Computed values

compound, space group, case, theory, result, measured
AcCl2F, "C2/m, no. 12", -, optB86b-vdW, density ρ 5.66 g/cm^3; energy above the convex hull of competing phases 29 meV per atom, -
V3Ni5Be8, "I4/mmm, no. 139", -, r²SCAN+rVV10, density ρ 5.69 g/cm^3; cohesive energy (E_coh) 4.68 eV/atom, -
SrLaAlO4, "I4mm, no. 107", -, DFT (r2SCAN), density ρ 5.95 g/cm^3; energy above the convex hull of competing phases -10 meV per atom; cohesive energy (E_coh) 6.39 eV/atom, "SrLaAlO4 (tetragonal, I4/mmm): density 5.93 g/cm³"
MgGeF6, R-3, -, r²SCAN+rVV10, density ρ 3.84 g/cm^3; energy above the convex hull of competing phases -117 meV per atom; cohesive energy (E_coh) 4.58 eV/atom, -
TlPb2Te4, "P-3m1, no. 164", -, r²SCAN+rVV10, density ρ 7.86 g/cm^3; energy above the convex hull of competing phases 42 meV per atom; cohesive energy (E_coh) 2.97 eV/atom; D(EF) 0.04 per eV per atom, -
CsAuBr2Cl, "I4/mmm, no. 139", -, r²SCAN+rVV10, density ρ 5.47 g/cm^3; energy above the convex hull of competing phases -3 meV per atom; cohesive energy (E_coh) 2.90 eV/atom, -
CuAc2O4, "I4/mmm, no. 139", -, r²SCAN+rVV10, density ρ 9.57 g/cm^3; energy above the convex hull of competing phases -26 meV per atom; cohesive energy (E_coh) 6.21 eV/atom, -
YCu6O8, "Fm-3m, no. 225", -, DFT (r2SCAN), density ρ 5.06 g/cm^3; energy above the convex hull of competing phases 52 meV per atom; cohesive energy (E_coh) 4.59 eV/atom; D(EF) 0.09 per eV per atom, -
Fe2Sc3B3O12, "Ia-3d, no. 230", -, r²SCAN+U, density ρ 4.40 g/cm^3; energy above the convex hull of competing phases 107 meV per atom, -
Re3Ga2B2, "Cmmm, no. 65", spin polarisation off, DFT-PBE, density ρ 14.20 g/cm^3; cohesive energy (E_coh) 5.80 eV/atom; D(EF) 0.56 per eV per atom, -
NaUOsO6, "P21, no. 4", -, r²SCAN+U, density ρ 7.49 g/cm^3, -
CaRuCuAs2, "P4/nmm, no. 129", -, r²SCAN+rVV10, density ρ 6.77 g/cm^3; energy above the convex hull of competing phases 86 meV per atom; cohesive energy (E_coh) 4.46 eV/atom; D(EF) 0.28 per eV per atom, -